Computed values

Task: estimate the HSE06-D3//r2SCAN+rVV10 result for Zr(NMe2)4 adsorbed on Si0.5Ge0.5(100), with OH on each dimer's Si and H on its Ge, on alternate sides of the row (coverage 0.82 per nm², reacted: ZrC8H25N4 (with H from the surface, on O)) (remark: not checked against measurements; one random arrangement of the alloy; other products may be lower).
Answer: ΔE_ads, reactive, from the gas phase (exothermic < 0) -2.48 eV

Task: estimate the rev-vdW-DF2//r2SCAN+rVV10 result for ZrCl4/fluorinated w-ZnO(10-10) (11.9 F nm⁻²) (coverage 0.75 per nm², reacted: split into ZrF2Cl3 (with F2 from the surface, on O and Zn) and Cl (on Zn), 1 Zr-Cl bond opened) (remark: not checked against measurements; the surface is metastable, as it has a lower form; other products may be lower).
Answer: ΔE_ads, reactive, from the gas phase (exothermic < 0) -2.01 eV

Task: estimate the HSE06-D3//r2SCAN+rVV10 result for HF adsorbed on hydroxylated α-Al2O3(1-102), with 4.1 terminal OH and 4.1 bridging OH per nm² (coverage 0.82 per nm², reacted: split into F (on Al) and H (on O), 1 F-H bond opened) (remark: not checked against measurements).
Answer: ΔE_ads, reactive, from the gas phase (exothermic < 0) -2.47 eV

Q: What does r2SCAN+rVV10 give for SiMeCl3 adsorbed on bare NiAl(110) (coverage 1.08 per nm², reacted: split into SiCH3Cl2 (on Ni) and Cl (on Al and Ni), 1 Si-Cl bond opened) (remark: this method missed its lab check; other products may be lower)?
A: The ΔE_ads, reactive, from the gas phase (exothermic < 0) is -1.41 eV.

Q: What does rev-vdW-DF2//r2SCAN+rVV10 give for Br2 on Si(100)-(2×1) with each dimer atom capped by a single H (coverage 0.85 per nm², reacted: split into 2 × Br (on Si), 1 Br-Br bond opened) (remark: not checked against measurements; other products may be lower)?
A: The ΔE_ads, reactive, from the gas phase (exothermic < 0) is -2.63 eV.

Task: estimate the rev-vdW-DF2//r2SCAN+rVV10 result for hexafluorobutadiene adsorbed on hydroxylated monoclinic HfO2(-111), with 2.3 terminal OH, 2.3 bridging OH and 2.3 H2O per nm² (coverage 0.76 per nm², reacted: split into F (on Hf) and C4F5 (on O), 1 C-F bond opened) (remark: not checked against measurements; other products may be lower).
Answer: ΔE_ads, reactive, from the gas phase (exothermic < 0) -2.18 eV

Q: What does RPBE-D3//r2SCAN+rVV10 give for CO adsorbed on amorphous InGaZnO4 with 6.9 OH per nm² (coverage 0.86 per nm², reacted: CHO2 (with OH from the surface, on In and Zn)) (remark: not checked against measurements; one small patch, and a learned potential made the glass; the surface is metastable, as it has a lower form; other products may be lower)?
A: The ΔE_ads, reactive, from the gas phase (exothermic < 0) is -0.25 eV.

Task: estimate the rev-vdW-DF2 result for clean TiN(100) with adsorbed Cl2 (coverage 0.86 per nm², reacted: split into 2 × Cl (on Ti), 1 Cl-Cl bond opened) (remark: the same calculation in r2SCAN+rVV10 missed its lab check).
Answer: ΔE_ads, reactive, from the gas phase (exothermic < 0) -4.95 eV

Task: estimate the ωB97M-V//r2SCAN+rVV10 result for ZnEt2 adsorbed on bare Ge(100), with buckled dimers (p(2×2)) (coverage 0.78 per nm², reacted: split into ZnC2H5 (on Ge) and C2H5 (on Ge), 1 Zn-C bond opened) (remark: the same calculation in r2SCAN+rVV10 missed its lab check; other products may be lower).
Answer: ΔE_ads, reactive, from the gas phase (exothermic < 0) -2.50 eV

Q: What does RPBE-D3//r2SCAN+rVV10 give for SiMe3Cl adsorbed on fluorinated β-Ga2O3(010), with 2.9 terminal F and 8.7 bridging F per nm² (coverage 0.73 per nm², reacted: split into SiC3H9 (on F) and Cl (on Ga), 1 Si-Cl bond opened) (remark: not checked against measurements; the surface is metastable, as it has a lower form; other products may be lower)?
A: The ΔE_ads, reactive, from the gas phase (exothermic < 0) is -1.46 eV.

Q: What does ωB97M-V//r2SCAN+rVV10 give for MeCHO adsorbed on α-cristobalite SiO2(101) with 4.9 single silanols per nm² (coverage 0.61 per nm², reacted: C2H5O2 (with OH from the surface, on Si)) (remark: the same calculation in r2SCAN+rVV10 missed its lab check; other products may be lower)?
A: The ΔE_ads, reactive, from the gas phase (exothermic < 0) is -0.88 eV.

Task: estimate the r2SCAN+rVV10 result for Pt(MeCp)Me3 adsorbed on bare RuAl(110) (coverage 1.00 per nm², reacted: split into PtC8H12 (on Al and Ru), CH3 (on Al and Ru) and H (on Ru), 4 Pt-C and 1 C-H bonds opened) (remark: this method missed its lab check; other products may be lower).
Answer: ΔE_ads, reactive, from the gas phase (exothermic < 0) -3.38 eV